Simulation summary

transition state in the aqueous cleavage of the Ga-O bond of Ga(OH)2(H2O)-OSi(OH)3 (a cluster model of a silicate of Ga) by OH⁻, 3 further explicit waters, etchant at 1 mol/L, hydrolysis; at this point: Ga-O breaks and 2 H transfers / ωB97M-V/SMD//B3LYP-D4 / Wiberg bond order (WBO) of the gallium–oxygen bond to the leaving group: 0.33 / intrinsic atomic orbital (IAO) charge on the Ga center: 1.30 e / leaving O atom charge (IAO): -0.94 e
the second transition state in the aqueous cleavage of the Ga-O bond of Ga(OH)2(H2O)-OGa(OH)2(H2O) (a cluster model of Ga2O3) by H3PO4, 3 further explicit waters, etchant at 1 mol/L, a path on which the metal first binds the new group; at this point: Ga-O breaks / ωB97M-V/SMD//B3LYP-D4 / Wiberg bond order (WBO) of the gallium–oxygen bond to the leaving group: 0.07 / intrinsic atomic orbital (IAO) charge on the Ga center: 1.40 e / leaving O atom charge (IAO): -0.86 e
first intermediate in the aqueous cleavage of the Ga-O bond of [Ga(OH)3-OSi(OH)3]⁻ (a cluster model of a silicate of Ga) by HF2⁻, 3 further explicit waters, etchant at 1 mol/L, a path on which the metal first binds the new group; at this point: with the bond whole and a new group other than water on the metal / ωB97M-V/SMD//B3LYP-D4 (remark: continuum solvation is poor at so high a charge) / Wiberg bond order (WBO) of the gallium–oxygen bond to the leaving group: 0.61 / intrinsic atomic orbital (IAO) charge on the Ga center: 1.36 e / leaving O atom charge (IAO): -1.03 e / WBI(Ga–F, new bond): 0.52
intermediate in the aqueous cleavage of the Ga-O bond of Ga(OH)2(H2O)-OZn(OH)(H2O)2 (a cluster model of an oxide of In, Ga, Zn or Sn, such as IGZO or ITO) by HF with H3O⁺, 3 further explicit waters, etchant at 1 mol/L, its parts already together, a path on which the metal first binds the new group; at this point: with the bond whole and a new group other than water on the metal / ωB97M-V/SMD//B3LYP-D4 / Wiberg bond order (WBO) of the gallium–oxygen bond to the leaving group: 0.60 / intrinsic atomic orbital (IAO) charge on the Ga center: 1.40 e / leaving O atom charge (IAO): -0.94 e / WBI(Ga–F, new bond): 0.53
second transition state in the aqueous cleavage of the Ga-O bond of [Ga(OH)3-OSi(OH)3]⁻ (a cluster model of a silicate of Ga) by H2O2 (keeping its O-O bond), 3 further explicit waters, etchant at 1 mol/L, a path on which the metal first binds the new group; at this point: 2 H transfers / ωB97M-V/SMD//B3LYP-D4 / Wiberg bond order (WBO) of the gallium–oxygen bond to the leaving group: 0.38 / intrinsic atomic orbital (IAO) charge on the Ga center: 1.30 e / leaving O atom charge (IAO): -0.95 e